DFT results

Ti-doped (112̄2)[11̄00] symmetric tilt GB in hcp Ru, A = 0.95 nm² per solute
functional: DFT (PBEsol)
remark: the same calculation in r2SCAN missed its lab check
segregation energy at the preferred site with respect to the substitutional position in bulk Ru (negative = exothermic): -0.30 eV